Calculated properties

Calculations on ordered Ga0.75Al0.25P0.25As0.75 (space group Pmm2, orthorhombic) (uniaxial [100] strain of +3%) with r2SCANh yield a computed Eg^dir of 1.811 eV.
With GFN1-xTB (tight binding), we obtain for B6As5Sb (space group Pm) (-3% biaxial strain in the (100) plane) a computed Eg^dir of 0.937 eV.